Computed values

Formula & Symmetry & System & Theory & Substitution energy [eV] \\
\hline
tetragonal Al2GaCo3 & P4/mmm & Hg substituting for Ga, substitution level 1/4 & MACE-MPA-0 (machine-learned potential) & 2.47 \\